formula  symmetry  case  functional  remark  result
gaseous Ga(SH)3  -  -  PBE0-D3(BJ)  -  molecular dipole moment 0.01 D; ε_HOMO -7.72 eV; calculated frontier orbital energy gap 6.54 eV; zero-point vibrational correction 74.5 kJ/mol; standard molar entropy S°_m(298 K) 362 J/(mol K); ω of the strongest IR band (harmonic) 432 cm⁻¹
Cu solute at the (21-31) twin boundary in hexagonal close-packed Ru  -  solute concentration at the boundary of 1 atom/0.93 nm²  DFT-PBEsol  only its sign in r2SCAN was checked against measurements  Rice-Wang ΔW_sep per solute, no solute migration to a better surface site after cleavage (< 0 embrittling) -0.81 eV
ligand-exchange equilibrium [Fe(H2O)6]³⁺ + CO3²⁻ ⇄ [Fe(HCO3)(OH)(H2O)4]⁺ + H2O in aqueous medium  -  ligand, in any protonation state: carbonate  r2SCAN-D4/SMD//B3LYP-D4 with 12 explicit outer waters  the same calculation in ωB97M-V/SMD missed its lab check; the method's mean absolute error on like measurements is 1.9 log units  base-10 logarithm of the binding constant K at 25 °C 12.5
zincblende gallium monoarsenide  -  F-on-As substitution  DFT-HSE06  -  shortest F–Ga bond length, q = +2 2.06 Å; off-center distance of the F dopant, charge state +2 0.79 Å; shortest F–Ga bond length, q = 0 2.03 Å; off-center distance of the F dopant, charge state 0 1.13 Å
isolated Ga⁰–Ga⁰ atom pair  -  lowest electronic state identified  scalar-relativistic r2SCAN  -  gap from the lowest to the next electron configuration found with the atoms 0.35 Å apart 0.25 eV; gap from the lowest to the next electron configuration found with the atoms 0.4 Å apart 0.79 eV; gap from the lowest to the next electron configuration found with the atoms 0.45 Å apart 0.25 eV; gap from the lowest to the next electron configuration found with the atoms 0.5 Å apart 0.42 eV; gap from the lowest to the next electron configuration found with the atoms 0.9 Å apart 0.73 eV; gap from the lowest to the next electron configuration found with the atoms 1 Å apart 0.06 eV
non-crystalline In–Ga–Zn oxide with [In]:[Ga]:[Zn] = 5:1:6  -  Ga atom (bonded to 4 O; 3.99 Å from the defect) at an O vacancy (charge +2; the missing O was bonded to 2 In and 2 Zn; nearest metals Zn at 1.9 Å, In at 2.2 Å, In at 2.3 Å, Zn at 2.6 Å and Ga at 3.2 Å)  DFT-r2SCAN  such values missed their lab check; a learned potential made the glass  quadrupole interaction constant C_Q of the ⁷¹Ga nucleus 18.5 MHz; quadrupolar asymmetry 0.54
tungsten silicide  I4/mmm, No. 139  interstitial Au  optB86b-vdW on r2SCAN geometries  not checked against measurements; may not be converged with the cell's size  heat of solution of Au from bulk gold 6.06 eV
diamond cubic elemental silicon  Fd-3m, No. 227  complex of a substitutional Al impurity and a Si vacancy, charge -2, spin 1/2, about C2h symmetry, nucleus: Si with 4 Si at 2.35 to 2.36 Å, 3.98 Å from the atom with the most spin, mean of 4 alike  r2SCAN on HSE06 geometries  the isotropic part lacks core polarization  ²⁹Si Fermi contact term -8.59 MHz; ²⁹Si anisotropic hyperfine parameter b (with A∥ = a + 2b) -2.38 MHz
α-cristobalite SiO2(101) surface with 2.4 OSi(CH3)3 and 2.4 OH groups per nm²  -  C atom (in a molecule with no bond to the surface; bonded to 3 H and C; one of 2 alike) of intact adsorbed iPrOH, coverage = 0.61/nm2  r2SCAN ΔSCF on r2SCAN+rVV10 geometries  not checked against measurements; one of several forms of this termination  core-level C 1s binding-energy shift (relative to C bonded to 3 H and C in gaseous iPrOH) -1.04 eV; initial-state part of the C 1s shift (relative to C bonded to 3 H and C in gaseous iPrOH) -0.09 eV; final-state (screening) part of the C 1s shift (relative to C bonded to 3 H and C in gaseous iPrOH) -0.95 eV
substitution of H2PO2⁻ for H2O in aqueous [Al(H2O)6]³⁺ to form [Al(H2PO2)(H2O)5]²⁺  -  ligand, in any protonation state: hypophosphite  ωB97M-V/SMD//B3LYP-D4 with 12 explicit outer waters  this method missed its lab check; the method's mean absolute error on like measurements is 1.8 log units  base-10 logarithm of the binding constant K at 25 °C 3.8; standard reaction free energy ΔG° at 25 °C -21.7 kJ/mol
ZrO2 (polar orthorhombic, No. 29) doped with Mg and Mo on 3.12% and 3.12% of the cation sites respectively  -  zero external stress, random alloy modelled by one Zr30MgMoO64 SQS  r2SCAN+rVV10  -  mean Born dynamical charge of Mg 2.44 e; mean Born dynamical charge of Zr 5.38 e; mean Born dynamical charge of Mo 6.51 e; mean Born dynamical charge of O -2.66 e
aqueous cleavage of the Hf-O bond of Hf(OH)3-OTi(OH)3 (a cluster model of doped or mixed HfO2) by HCl  -  pathway with the new ligand coordinating to the metal first, 3 additional explicit waters, preformed etchant complex at 1 mol/L  PBE0-D3(BJ)/SMD//B3LYP-D4  this method missed its lab check; includes the metal's uptake of water; the metal may hold too few waters; forms with a further bridge, which can be much lower, were left out  Gibbs free energy change from the separated reactants to the product complex at 25 °C -27.1 kJ/mol